GaN(0001) (initially 0.75 ML NH2 + 0.25 ML NH3 filling the Ga top sites) with 2.9 Br atoms per nm² in place of NH2, 1.05 nm² supercell
functional: r2SCAN+rVV10
remark: a rebuilt layer, which a real surface needn't reach; the polar slab has an unscreened field
shift of the vacuum level from the unmodified surface (against the potential deep in the slab): 1.22 eV

bare hexagonal La2O3(0001), ordered monolayer of the sulfonic acid C12H26O3S (R-SO3H → RSO3* + H*, R = dodecyl, H* on a surface anion), 4.99 molecules per nm², 2 per cell
functional: BEEF-vdW on rev-vdW-DF2 geometries
remark: this kind of calculation missed its lab check; such changes were mostly too negative; includes a rearrangement of the surface
change in work function on coating (the step in the vacuum level, with no band bending): -1.15 eV

4H-SiC, complex formed by an As atom occupying a Si lattice site and a Cl atom occupying a C lattice site, most stable configuration of each charge state
functional: DD-r2SCAN
remark: not checked against measurements
relaxation volume (charge +1, Fermi level at the valence band top): 15.8 Å³
relaxation volume (charge +1, Fermi level at the conduction band bottom): 16.3 Å³
slope of the formation energy with tensile biaxial strain in the (001) plane (charge +1, Fermi level at the valence band top): -424 meV/%
slope of the formation energy with tensile strain under uniaxial stress along [100] (charge +1, Fermi level at the valence band top, minimum over orientations): -177 meV/%
slope of the formation energy with tensile strain under uniaxial stress along [100] (charge +1, Fermi level at the valence band top, maximum over orientations): -152 meV/%

dissociation of adsorbed SiH3Cl into adsorbed SiH3 and Cl on the Si-terminated C54-TiSi2(111) surface precovered with 1.7 C6H6/nm², supercell area of 1.82 nm²
functional: RPBE//rev-vdW-DF2
remark: not checked against measurements; a pose with a barely broken bond is lower; an adsorbed state may be short-lived
reaction energy (each species adsorbed separately): -0.26 eV